First-principles data

[r²SCAN] NbW2S4 (space group C2/m): density of states within about 0.2 eV of the Fermi level = 0.397 states/eV per atom
[rev-vdW-DF2] Zr2Ni2Sn (space group Cmmm): density of states within about 0.2 eV of the Fermi level = 0.650 states/eV per atom
[OFR2] CaCu2 (space group Imma): density of states within about 0.2 eV of the Fermi level = 0.386 states/eV per atom
[DFT-LDA] HfTi2Ga (space group P4/mmm): density of states within about 0.2 eV of the Fermi level = 0.846 states/eV per atom
[HISS+SOC] YTaGe (space group P4/nmm): density of states within about 0.2 eV of the Fermi level = 0.781 states/eV per atom
[r²SCAN] In2B3P2Sb3 (space group Imm2) (remark: doubtful): density of states within about 0.2 eV of the Fermi level = 0.152 states/eV per atom
[HSE] Rh2CuSi (space group P4/mmm): density of states within about 0.2 eV of the Fermi level = 0.281 states/eV per atom, mean Fermi velocity = 6.582 10⁵ m/s
[TM] YAu5 (space group P6/mmm): density of states within about 0.2 eV of the Fermi level = 0.432 states/eV per atom
[vdW-DF3-opt1] ZrGaAl2 (space group I4/mmm): density of states within about 0.2 eV of the Fermi level = 0.309 states/eV per atom, mean Fermi velocity = 6.709 10⁵ m/s, shear modulus (Hill average) = 80.92 GPa, Young's modulus (Hill average) = 193.9 GPa, elastic constant C11 = 190.1 GPa, elastic constant C12 = 103.6 GPa
[HSEsol+SOC] WCu2Ni (space group Pmmm): density of states within about 0.2 eV of the Fermi level = 0.427 states/eV per atom
[DFT-LDA] NiAl3 (space group C2/m), +2% [100] uniaxial strain, lateral dimensions fixed: density of states within about 0.2 eV of the Fermi level = 0.474 states/eV per atom, mean Fermi velocity = 6.793 10⁵ m/s
[HSEsol] ScZrN (space group P-6m2): density of states within about 0.2 eV of the Fermi level = 0.214 states/eV per atom, shear modulus (Hill average) = 77.61 GPa, Young's modulus (Hill average) = 195.3 GPa, elastic constant C11 = 317.8 GPa, elastic constant C12 = 85.88 GPa, elastic constant C13 = 44.19 GPa
[vdW-DF-cx] 2H-NbSe2 (space group P63/mmc): density of states within about 0.2 eV of the Fermi level = 0.991 states/eV per atom
[r2SCAN+rVV10] Ti4TaCu3 (space group P4/mmm): density of states within about 0.2 eV of the Fermi level = 1.244 states/eV per atom
[optB86b-vdW] Ni4CdSb (space group C2/m): density of states within about 0.2 eV of the Fermi level = 0.740 states/eV per atom
[HSE12s] ZrNi2Si2 (space group I4/mmm), biaxially strained by -0.75% in the (110) plane: density of states within about 0.2 eV of the Fermi level = 0.332 states/eV per atom, energy relative to the unstrained cell = 1.560 meV/atom, mean in-plane stress, positive in tension = -2.485 GPa
[mBEEF] PdPtSn4 (space group P4/mmm): density of states within about 0.2 eV of the Fermi level = 0.326 states/eV per atom
[HSE] AgSbSn2 (space group P4/mmm): density of states within about 0.2 eV of the Fermi level = 0.563 states/eV per atom, mean Fermi velocity = 8.196 10⁵ m/s
[DFT-LDA] Ni2AuAl (space group P4/mmm) (remark: doubtful: the average over energy may be far from the value at the Fermi level itself, and can even change the other way): density of states within about 0.2 eV of the Fermi level = 0.365 states/eV per atom
[PBEsol+SOC] moncheite (PtTe2), biaxially strained by -2.4% in the (0001) plane (remark: doubtful: it relaxed to a cell whose proportions differ from the given one's by over 8%): density of states within about 0.2 eV of the Fermi level = 0.463 states/eV per atom, mean Fermi velocity = 5.548 10⁵ m/s, energy relative to the unstrained cell = 14.53 meV/atom, mean in-plane stress, positive in tension = -3.939 GPa
[r²SCAN] Ca2Rh2Mg (space group Immm): density of states within about 0.2 eV of the Fermi level = 0.449 states/eV per atom
[DFT-LDA] NbTa3 (space group Immm), pressurized to 8 GPa: density of states within about 0.2 eV of the Fermi level = 1.279 states/eV per atom, mean Fermi velocity = 4.847 10⁵ m/s
[GGA-PBEsol] Nb4N3 (space group Cmmm): density of states within about 0.2 eV of the Fermi level = 0.459 states/eV per atom, shear modulus (Hill average) = 136.2 GPa, Young's modulus (Hill average) = 355.5 GPa, Poisson's ratio (Hill average) = 0.305, longitudinal speed of sound in a polycrystal = 7.593 km/s, transverse speed of sound in a polycrystal = 4.024 km/s
[r²SCAN] Zr3AlC2N2 (space group P3m1): density of states within about 0.2 eV of the Fermi level = 0.235 states/eV per atom